Calculated properties

| crystal | case | method | remark | result |
|---|---|---|---|---|
| C₂H₂(ads) → CHC(ads) + H(ads) on θ-CuAl₂(001) (Al termination, O precoverage 13.7 nm⁻²) | 1.46 nm² cell | harmonic transition-state theory on RPBE//rev-vdW-DF2 | the surface itself rearranges; the layer rearranges into a lower form than its reference; the layer has a lower arrangement that the search missed; counts from the reactant's rearranged layer; may include a further rebuilding of the surface | log10 of the backward rate constant in site⁻¹ s⁻¹ at 300 °C and unit coverages -13.9 |
| the reaction H2* → 2 H* on Ru(0001) precovered with 0.6 cymene per nm² | 1.59 nm² cell, cymene: p-cymene | harmonic transition-state theory on r²SCAN+rVV10//rev-vdW-DF2 | the same calculation in rev-vdW-DF2 missed its lab check on clean surfaces' barriers | log10 of the backward rate constant in site⁻¹ s⁻¹ at 300 °C and unit coverages 7.6; common logarithm of the reaction probability per surface collision from the gas phase at 300 °C, layer blocking not included 0.0 |
| the reaction SiO* → O* + Si* on Si-terminated TaSi2(10-12) | - | harmonic transition-state theory on RPBE//rev-vdW-DF2 | the surface itself rearranges | log10 of the backward rate constant in site⁻¹ s⁻¹ at 300 °C and unit coverages 5.3 |
| splitting of chemisorbed HCO into adsorbed CH and an oxygen adatom on Si-terminated WSi₂(112) with the tetragonal structure | - | harmonic transition-state theory on RPBE//rev-vdW-DF2 | the surface itself rearranges | log10 of the backward rate constant in site⁻¹ s⁻¹ at 300 °C and unit coverages -4.6 |
| elementary step NH* → H* + N* on NH/Mo(110) (7.1 NH nm⁻² preadsorbed) | 1.12 nm² cell | harmonic transition-state theory on r²SCAN+rVV10//rev-vdW-DF2 | the same calculation in rev-vdW-DF2 missed its lab check on clean surfaces' barriers; the layer has a lower arrangement that the search missed; the layer rearranges into a higher form than its reference, and a lower one may exist; the search may have missed a lower arrangement of the layer | log10 of the backward rate constant in site⁻¹ s⁻¹ at 300 °C and unit coverages -0.3 |
| surface step NH₂* + O* → NH* + OH* on the Al/Co-terminated (110) face of CoAl | - | harmonic transition-state theory on optB88-vdW//rev-vdW-DF2 | the same calculation in rev-vdW-DF2 missed its lab check on barriers | log10 of the backward rate constant in site⁻¹ s⁻¹ at 300 °C and unit coverages 6.5 |
| TiF₄(ads) + AlH₂(ads) → AlH₂F(ads) + TiF₃(ads) on Al-terminated γ-TiAl(110) | - | harmonic transition-state theory on r²SCAN+rVV10//rev-vdW-DF2 | the same calculation in rev-vdW-DF2 missed its lab check on barriers; a bond is so stretched that an adsorbate may be little more than its pieces; the energy of spin polarization is rev-vdW-DF2's; the slab's lower magnetic state isn't used | log10 of the backward rate constant in site⁻¹ s⁻¹ at 300 °C and unit coverages 10.5 |
| reaction Ni(iPr-dad)2* → Ni(iPr-dad)* + iPr-dad* on Al/Ni-terminated NiAl(110) | iPr-dad: 1,4-diisopropyl-1,4-diazabutadiene | harmonic transition-state theory on RPBE//rev-vdW-DF2 | DFT didn't follow the whole path | log10 of the backward rate constant in site⁻¹ s⁻¹ at 300 °C and unit coverages -5.8; reactive sticking coefficient at 300 °C (log10) -21.4 |
| the reaction CH2C* → CH2* + C* on Si-terminated HfSi(210) (axes b < c < a) | - | harmonic transition-state theory on RPBE//rev-vdW-DF2 | the surface itself rearranges | log10 of the backward rate constant in site⁻¹ s⁻¹ at 300 °C and unit coverages 3.4 |
| acac(ads) + NH₃(ads) → Hacac(ads) + NH₂(ads) on Rh(211) | Hacac: acetylacetone (enol), acac: acetylacetonate | harmonic transition-state theory on RPBE//rev-vdW-DF2 | - | log10 of the backward rate constant in site⁻¹ s⁻¹ at 300 °C and unit coverages 4.6 |
| elementary step *Mo(N(CH₃)₂)4 → *Mo(N(CH₃)₂)3 + *N(CH₃)₂ over the Si-terminated Mo₃Si (110) facet | - | harmonic transition-state theory on r²SCAN+rVV10//rev-vdW-DF2 | the same calculation in rev-vdW-DF2 missed its lab check on barriers; no saddle was found on the path | log10 of the backward rate constant in site⁻¹ s⁻¹ at 300 °C and unit coverages -12.2; reactive sticking coefficient at 300 °C (log10) 0.0 |
| the reaction Ta(CH3)* + H* → Ta* + CH4* on Al-terminated Al3Ta(110) | - | harmonic transition-state theory on RPBE//rev-vdW-DF2 | the saddle is only one stage's, and another may be higher; DFT didn't follow the whole path | log10 of the backward rate constant in site⁻¹ s⁻¹ at 300 °C and unit coverages 6.2 |
| the reaction SiBrI3* → SiI3* + Br* on Si-terminated C54-TiSi2(111) | - | harmonic transition-state theory on RPBE//rev-vdW-DF2 | only an estimate, as no saddle converged | log10 of the backward rate constant in site⁻¹ s⁻¹ at 300 °C and unit coverages 3.3; reactive sticking coefficient at 300 °C (log10) -10.0 |
| splitting of surface-bound HCl into surface-bound Cl and H on (112)-oriented, Si-terminated tetragonal MoSi₂ predosed with fluorine to a surface density of 9.7 atoms/nm² | 1.24 nm² cell | harmonic transition-state theory on r²SCAN+rVV10//rev-vdW-DF2 | the same calculation in rev-vdW-DF2 missed its lab check on clean surfaces' barriers; the surface itself rearranges; the layer rearranges into a higher form than its reference, and a lower one may exist; may include a further rebuilding of the surface | log10 of the backward rate constant in site⁻¹ s⁻¹ at 300 °C and unit coverages 3.5 |
| the reaction NH3* → NH2* + H* on Mo/N-terminated β-Mo2N(001) | - | harmonic transition-state theory on rev-vdW-DF2 | this method missed its lab check on barriers | log10 of the backward rate constant in site⁻¹ s⁻¹ at 300 °C and unit coverages 1.8; reactive sticking coefficient at 300 °C (log10) -0.5 |
| the reaction SiCl2F2* → SiClF2* + Cl* on Si-terminated NiSi2(111) | - | harmonic transition-state theory on RPBE//rev-vdW-DF2 | - | log10 of the backward rate constant in site⁻¹ s⁻¹ at 300 °C and unit coverages -2.2; reactive sticking coefficient at 300 °C (log10) -14.3 |
| the reaction SiCl3N(C(CH3)(NCH(CH3)2))(CH(CH3)2)* → SiCl2N(C(CH3)(NCH(CH3)2))(CH(CH3)2)* + Cl* on Co/Si-terminated CoSi(100) | - | harmonic transition-state theory on rev-vdW-DF2 | this method missed its lab check on barriers | log10 of the backward rate constant in site⁻¹ s⁻¹ at 300 °C and unit coverages -6.2; reactive sticking coefficient at 300 °C (log10) -2.6 |
| the reaction Al(CH3CH(CH2)CH3)2Cl* → Al(CH3CH(CH2)CH3)2* + Cl* on Al/Ir-terminated IrAl(110) | - | harmonic transition-state theory on optB88-vdW//rev-vdW-DF2 | the same calculation in rev-vdW-DF2 missed its lab check on barriers; the saddle has no imaginary mode on a rigid slab; the saddle is mainly another motion than the bond's breaking | log10 of the backward rate constant in site⁻¹ s⁻¹ at 300 °C and unit coverages 11.2; reactive sticking coefficient at 300 °C (log10) 0.0 |
| surface reaction AlH₃I_ads → AlH₃_ads + I_ads on single-crystal Cu(111) | - | harmonic transition-state theory on optB88-vdW//rev-vdW-DF2 | the same calculation in rev-vdW-DF2 missed its lab check on barriers | log10 of the backward rate constant in site⁻¹ s⁻¹ at 300 °C and unit coverages 10.5 |
| dissociation of adsorbed CH₃CH₂CH₃ into adsorbed CH₃CH₂CH₂ and an adsorbed H atom on Si-terminated PtSi(011) (axes b < a < c) | - | harmonic transition-state theory on RPBE//rev-vdW-DF2 | - | log10 of the backward rate constant in site⁻¹ s⁻¹ at 300 °C and unit coverages -7.7; reactive sticking coefficient at 300 °C (log10) -17.0 |
| the reaction cyclo[CH(Si)CHCHCHCH]* → (Cp)* + Si* on Sc/Si-terminated ScSi(010) (axes c < a < b) | - | harmonic transition-state theory on rev-vdW-DF2 | this method missed its lab check on barriers; the program warned about an electronic state; the saddle has no imaginary mode on a rigid slab | log10 of the backward rate constant in site⁻¹ s⁻¹ at 300 °C and unit coverages -1.3 |
| loss of one Cl atom from adsorbed Al(CH₃)₃Cl to the surface, forming Al(CH₃)₃* and Cl*, on Al-terminated RuAl(100) | - | harmonic transition-state theory on optB88-vdW//rev-vdW-DF2 | the same calculation in rev-vdW-DF2 missed its lab check on barriers | log10 of the backward rate constant in site⁻¹ s⁻¹ at 300 °C and unit coverages 10.8 |
| MoOCl₄* + SiH₃* → MoOCl₃* + SiH₃Cl* step on the (110) surface of Mo₅Si₃ with Si termination | - | harmonic transition-state theory on r²SCAN+rVV10//rev-vdW-DF2 | the same calculation in rev-vdW-DF2 missed its lab check on barriers; a bond is so stretched that an adsorbate may be little more than its pieces; further bonds break past the saddle | log10 of the backward rate constant in site⁻¹ s⁻¹ at 300 °C and unit coverages -5.6 |
| the reaction SiIN(C(CH3)(NCH3))(CH3)* → Me-amd* + SiI* on Si-terminated IrSi(011) (axes b < a < c) | Me-amd: N,N'-dimethylacetamidinate | harmonic transition-state theory on optB88-vdW//rev-vdW-DF2 | the same calculation in rev-vdW-DF2 missed its lab check on barriers; an adsorbate has partly split | log10 of the backward rate constant in site⁻¹ s⁻¹ at 300 °C and unit coverages 10.5 |
| the reaction Nb(CO)4* → Nb(CO)3* + CO* on Si-terminated NbSi2(10-12) | - | harmonic transition-state theory on rev-vdW-DF2 | this method missed its lab check on barriers | log10 of the backward rate constant in site⁻¹ s⁻¹ at 300 °C and unit coverages 4.1 |
| SiBr₃N(CH₃)₂(ads) → SiBr₂N(CH₃)₂(ads) + Br(ads) on TiSi(210) (Si termination, b < c < a setting) | - | harmonic transition-state theory on RPBE//rev-vdW-DF2 | the saddle is mainly another motion than the bond's breaking | log10 of the backward rate constant in site⁻¹ s⁻¹ at 300 °C and unit coverages -6.4; reactive sticking coefficient at 300 °C (log10) -14.3 |
| elementary step SiCH₂CHCH₂* → CH₂CHCH₂* + Si* on the Ni-terminated (100) surface of δ-Ni₂Si (axes b < a < c) | - | harmonic transition-state theory on rev-vdW-DF2 | this method missed its lab check on barriers; the surface itself rearranges | log10 of the backward rate constant in site⁻¹ s⁻¹ at 300 °C and unit coverages 5.4 |
| dissociation of adsorbed SiHI₃ into adsorbed SiHI₂ and I on Ni/Si-terminated NiSi(010) (b < a < c setting) | - | harmonic transition-state theory on r²SCAN+rVV10//rev-vdW-DF2 | the same calculation in rev-vdW-DF2 missed its lab check on barriers; a bond is so stretched that an adsorbate may be little more than its pieces; a reactant or product has no intact minimum | log10 of the backward rate constant in site⁻¹ s⁻¹ at 300 °C and unit coverages 11.1 |
| bond cleavage in adsorbed SiI₃OC(CH₃)(CHC(CH₃)(O)) yielding the adsorbates SiI₂OC(CH₃)(CHC(CH₃)(O)) and I on the Si-terminated (011) facet of the MnP-type phase of RhSi (cell edges b < a < c) | - | harmonic transition-state theory on rev-vdW-DF2 | this method missed its lab check on barriers | log10 of the backward rate constant in site⁻¹ s⁻¹ at 300 °C and unit coverages -5.2; reactive sticking coefficient at 300 °C (log10) 0.0 |
| the reaction Ti(NH3)F4* → Ti(NH3)F3* + F* on N/Ti-terminated TiN(100) | - | harmonic transition-state theory on r²SCAN+rVV10//rev-vdW-DF2 | the same calculation in rev-vdW-DF2 missed its lab check on barriers; a lower minimum than the products' lies just after the saddle | log10 of the backward rate constant in site⁻¹ s⁻¹ at 300 °C and unit coverages 8.0 |
| Al(CH₃CH(CH₂)CH₃)2(Cp)* → Al(CH₃CH(CH₂)CH₃)2* + (Cp)* on the Al/Sc-terminated Al₃Sc(111) surface | - | harmonic transition-state theory on RPBE//rev-vdW-DF2 | - | log10 of the backward rate constant in site⁻¹ s⁻¹ at 300 °C and unit coverages 1.1; reactive sticking coefficient at 300 °C (log10) -10.5 |
| reaction Ir(MeCp)(chd)* → Ir(cyclo[C(CH2)CHCHCHCH])(chd)* + H* on Ir(211) | chd: 1,3-cyclohexadiene | harmonic transition-state theory on r²SCAN+rVV10//rev-vdW-DF2 | the same calculation in rev-vdW-DF2 missed its lab check on barriers; a pose with a barely broken bond is lower | log10 of the backward rate constant in site⁻¹ s⁻¹ at 300 °C and unit coverages -10.5 |